Simulation summary

Compound & Space group & System & Theory & Remark & CBM depth below vacuum [eV] \\
\hline
GeSi$_{3}$ & Pmmn & (001)-oriented surface, 5.5 Å film, hydrogen-capped & DFT-PBEsol & - & 3.35 \\
La$_{2}$Ni$_{2}$AsP & P-6m2 & (11-20)-oriented surface, 4.1 Å film & DFT (r2SCAN) & - & 2.98 \\
SrW$_{2}$O$_{6}$ & C2/m & (010)-oriented surface, 4.4 Å film & DFT (r2SCAN) & - & 3.57 \\
LiInSi$_{2}$O$_{6}$ & C2/c & (001)-oriented surface, 5.1 Å film & vdW-DF & - & 4.75 \\
MgZn$_{3}$SSe$_{3}$ & Cm & (010)-oriented surface, 10.0 Å film & MS1 & - & 3.38 \\
KAsF$_{6}$ & C2/m & (001)-oriented surface, 12.6 Å film & hybrid DFT (HSE06) & - & 2.98 \\
LaSe$_{2}$ & P2$_{1}$/c & (001)-oriented surface, 4.2 Å film & DFT (r2SCAN) & - & 3.78 \\
RaCa$_{2}$As$_{2}$ & P-3m1 & (11-20)-oriented surface, 4.9 Å film & hybrid DFT (HSE06) & - & 2.16 \\
Mg$_{2}$Zn$_{3}$Se$_{4}$Te & R3m & (11-20)-oriented surface, 4.1 Å film & SOGGA & - & 3.28 \\
HfSn$_{2}$S$_{3}$Se$_{3}$ & - & neutral Sn-on-S antisite defect (Sn$_{S}$) (next to 3 Sn) in a sheet, 27-atom cell & DFT-PBEsol & doubtful & 5.28 \\
Cd$_{2}$SnGeAs$_{4}$ & I-4 & (100)-oriented surface, 12.0 Å film & DFT (r2SCAN) & - & 4.11 \\
Hf$_{3}$S$_{2}$SeTe$_{3}$ & - & neutral vacancy on the Se sublattice (V$_{Se}$) in a sheet, 36-atom cell & HSE12 & doubtful: the k-mesh, or the interpolation on it, may be too coarse & 4.33 \\
Hf$_{3}$Ti$_{2}$S$_{2}$Se$_{8}$ & C2/m & 2D form, 1 layer & HSE06+D3(BJ) & doubtful: this k-mesh is coarse for a metal & 5.13 \\
Ga$_{2}$AlPAs$_{2}$ & Imm2 & (010)-oriented surface, 17.8 Å film & DFT-PBEsol & - & 4.35 \\
ZnGePAs & Cc & (010) surface, 15.7 Å film & DFT (r2SCAN) & - & 4.57 \\
AgInHfS$_{3}$ & Cmcm & (010)-oriented surface, 22.5 Å film & hybrid DFT (HSE06) & - & 4.21 \\